Simulation summary

At the r²SCAN+rVV10 with HSE06 band edges level, a R-3m RbYS2(10-14)/P-4m2 Si3Ge(210) [diamond structure (310)] junction shows a barrier height for holes going from RbYS2 to Si3Ge of -1.47 eV and a barrier height for electrons going from Si3Ge to RbYS2 of 0.929 eV.
At the r²SCAN+rVV10 level, F-43m BP(110) covered by F-43m BN(110) shows a work of separation (WoS) of 1.22 J/m², a shortest interatomic distance across the interface of 1.56 Å and an interface dipole Δ of -0.237 eV.
At the r²SCAN+rVV10 level, I-42d CuGaS2(110) covered by Immm RbO(001), coincidence cell 2 shows a work of separation (WoS) of 0.309 J/m², a shortest interatomic distance across the interface of 3.22 Å and an interface dipole Δ of -2.77 eV.
At the r²SCAN+rVV10 with HSE06 band edges level, an Ia-3 Ho2O3(100)/P2_1/m Zn3Mo2O9(001) junction (remark: 4f levels left out) shows a barrier height for holes going from Ho2O3 to Zn3Mo2O9 of 0.437 eV and a barrier height for electrons going from Zn3Mo2O9 to Ho2O3 of 1.57 eV.
According to r²SCAN+rVV10, I-42d CuInSe2(110) covered by Fm-3m Ba2MgWO6(110) has a work of separation (WoS) of 0.604 J/m², a shortest interatomic distance across the interface of 2.01 Å and an interface dipole Δ of -0.995 eV.
According to r²SCAN+rVV10 with HSE06 band edges, monolayer MoSe2 on graphite (remark: this method failed a lab check: a barrier's change between two contacts, against spectra) has an n-type SBH of 0.693 eV and a p-type SBH of 1.11 eV.
At the DFT (r2SCAN) level, YNi4P3 [#123] shows a formation enthalpy of -0.86 eV/atom.
According to r²SCAN+rVV10 with HSE06 band edges, P63/mmc Os(0001) on Pn-3m SiC2N4(111) (remark: this method failed a lab check: a barrier's change between two metals on one substrate) has an n-type SBH of 2.77 eV and a p-type SBH of 2.80 eV.
According to r²SCAN+rVV10, P63/mmc Ti3SiC2(0001) on P-6m2 NbN(10-11) has a work of separation (WoS) of 3.82 J/m², a shortest interatomic distance across the interface of 2.58 Å and an interfacial contact potential of 1.19 eV.
According to r²SCAN+rVV10, K(110) in contact with SrF2(111) (fluorite structure) (remark: this method failed a lab check: a work of adhesion's change between two substrates) has an interfacial cleavage energy of 0.200 J/m², an effective work of adhesion min(W_sep, 2γ_metal) of 0.201 J/m² and an equilibrium wetting angle θeq of 58.8 deg.
According to r²SCAN+rVV10, Pnma Ni2Ge(001) covered by P6_3/mmc V2GaC(0001) has a work of separation (WoS) of 4.84 J/m², a shortest interatomic distance across the interface of 2.36 Å and an interfacial contact potential of 0.128 eV.
At the HSE06 + spin-orbit coupling level, the Zn0.375Cd0.625Se/Hg0.125Zn0.125Cd0.6875Mg0.0625Se interface, (001) orientation, at the in-plane lattice constant of InP shows a barrier height for electrons going from Zn0.375Cd0.625Se to Hg0.125Zn0.125Cd0.6875Mg0.0625Se of -0.270 eV, a barrier height for holes going from Zn0.375Cd0.625Se to Hg0.125Zn0.125Cd0.6875Mg0.0625Se of -0.0744 eV, a computed energy gap of Zn0.375Cd0.625Se of 1.62 eV and a computed energy gap of Hg0.125Zn0.125Cd0.6875Mg0.0625Se of 1.27 eV.